monoclinic As3Bi7 [Cm], -3% biaxial strain in the (010) plane by GGA-PBE => longest distance from Bi to its first shell of neighbours 3.439 Å, strain normal to the (010) plane 2.280 %
Ni3In2Bi2 [C2/m], +4.5% biaxial strain in the (100) plane by r²SCAN => longest distance from Bi to its first shell of neighbours 3.197 Å, strain normal to the (100) plane -4.744 %